Computed values

| Compound | Case | Functional | Remark | Vacuum-level shift ΔE$_{vac}$ from the unmodified surface, with the slab-interior potential as reference [eV] |
|---|---|---|---|---|
| initially bare α-quartz SiO2(0001), closed by siloxane bridges, after replacing 1.4 O per nm² by S | 1.44 nm² surface cell | HSE06//r²SCAN+rVV10 | - | -0.06 |
| previously adsorbate-free (001) face of monoclinic-phase WO$_3$ in which 1.8 oxygen atoms per nm² have been exchanged for sulfur | 1.08 nm² surface cell | rev-vdW-DF2//r²SCAN+rVV10 | - | -0.45 |
| F-for-OH exchanged Si(111) (2.6 per nm²) starting from one OH on every top Si | 1.15 nm² surface cell | r²SCAN+rVV10 | this method missed its lab check on level shifts | 0.61 |
| (10-10) surface of GaN, capped with one OH per top-layer Ga and one H per top-layer N, in which 4.1 OH per nm² have been replaced by Cl | 0.99 nm² surface cell | RPBE//r²SCAN+rVV10 | - | 0.92 |
| initially bare diamond(100), with symmetric dimers (2×1), after adsorbing 2.0 Cl per nm² | 1.01 nm² cell | rev-vdW-DF2//r²SCAN+rVV10 | r2SCAN+rVV10 missed its lab check on level shifts; r2SCAN+rVV10's magnetism here may be an artefact | 0.02 |
| NH$_2$/NH$_3$-terminated AlN(0001) (3:1, one ligand on every top Al) after HCl adsorption at 1.0 nm⁻² | 1.00 nm² surface cell | RPBE//r²SCAN+rVV10 | a rebuilt layer, which a real surface needn't reach; the polar slab has an unscreened field | 0.73 |
| Br-substituted bixbyite Y$_2$O$_3$(111) (initially bare, 4.6 O nm⁻² replaced, 2 Br for each) | 1.94 nm² surface cell | rev-vdW-DF2//r²SCAN+rVV10 | a rebuilt layer, which a real surface needn't reach | 1.34 |
| Cl-substituted hexagonal La$_2$O$_3$(0001), initially bare, with 3.3 O per nm² each swapped for 2 Cl | 1.20 nm² surface cell | RPBE//r²SCAN+rVV10 | a rebuilt layer, which a real surface needn't reach | 1.68 |
| amorphous Si$_2$N$_2$O whose surface holds 1.7 NH$_2$, 3.4 OH and 3.4 NH per nm², following adsorption of 5.1 HCl per nm² | 1.18 nm² surface cell | HSE06//r²SCAN+rVV10 | a rebuilt layer, which a real surface needn't reach; one patch of a glass that a learned potential made; the starting surface has a lower form | 1.11 |
| HCl-adsorbed anatase TiO$_2$(001) (3.1 HCl/nm², initially bare) | 1.28 nm² surface cell | HSE06//r²SCAN+rVV10 | a rebuilt layer, which a real surface needn't reach; the starting surface has a lower form | 1.15 |
| initially bare Cu2O(111), after adsorbing 4.8 HBr per nm² | 1.24 nm² cell | RPBE//r²SCAN+rVV10 | a rebuilt layer, which a real surface needn't reach | 0.73 |
| (11-20) face of 4H-SiC, initially bare, after uptake of 14.9 H per square nanometre | 1.07 nm² surface cell | rev-vdW-DF2//r²SCAN+rVV10 | r2SCAN+rVV10 missed its lab check on level shifts | -0.95 |
| initially adsorbate-free β-Si$_3$N$_4$(0001) surface in a rearranged configuration, with N atoms replaced at an areal density of 4.0 nm⁻², each by 3 Br | 1.50 nm² surface cell | HSE06//r²SCAN+rVV10 | a rebuilt layer, which a real surface needn't reach | 0.22 |
| pristine monoclinic ZrO$_2$(-111) slab after adding 3.0 HCl per nm² as adsorbate | 1.33 nm² surface cell | HSE06//r²SCAN+rVV10 | a rebuilt layer, which a real surface needn't reach | 0.36 |
| Si$_{0.5}$Ge$_{0.5}$(100) p(2×2) buckled-dimer surface with 6.5 HF nm⁻² adsorbed on the initially clean surface | 1.23 nm² surface cell | r²SCAN+rVV10 | a rebuilt layer, which a real surface needn't reach; one random arrangement of the alloy; this method missed its lab check on level shifts | 0.53 |
| structurally rearranged, initially clean (001) face of monoclinic HfO$_2$ that has adsorbed 11.4 HBr molecules per square nanometer | 1.05 nm² surface cell | RPBE//r²SCAN+rVV10 | a rebuilt layer, which a real surface needn't reach | 0.43 |
| F/GaAs(110) with 22.2 F atoms nm⁻² adsorbed on the originally clean surface | 1.35 nm² surface cell | RPBE//r²SCAN+rVV10 | a rebuilt layer, which a real surface needn't reach; r2SCAN+rVV10 missed its lab check on level shifts | 2.35 |
| initially clean (1-102) facet of α-phase Al$_2$O$_3$ with HF adsorbed to a surface density of 6.6 × 10¹⁴ molecules/cm² | 1.22 nm² surface cell | r²SCAN+rVV10 | - | 2.04 |
| Cl/In$_{0.5}$Ga$_{0.5}$As(110) with 11.0 Cl atoms nm⁻² adsorbed on the originally clean surface | 1.46 nm² surface cell | RPBE//r²SCAN+rVV10 | a rebuilt layer, which a real surface needn't reach; r2SCAN+rVV10 missed its lab check on level shifts; the alloy is an ordered stand-in | 1.83 |
| Ge(100)(2×1)-H (one H atop each dimer atom) with 6.3 F per nm² substituted for H | 1.28 nm² surface cell | RPBE//r²SCAN+rVV10 | r2SCAN+rVV10 missed its lab check on level shifts | 2.25 |
| SrO-terminated (001) face of tetragonal SrTiO$_3$, bare to begin with, after each of 0.8 O per nm² is replaced by 2 Cl | 1.21 nm² surface cell | rev-vdW-DF2//r²SCAN+rVV10 | - | 1.52 |
| I/InP(110) with 10.9 I atoms nm⁻² adsorbed on the originally clean surface | 1.47 nm² surface cell | rev-vdW-DF2//r²SCAN+rVV10 | a rebuilt layer, which a real surface needn't reach; r2SCAN+rVV10 missed its lab check on level shifts | 1.12 |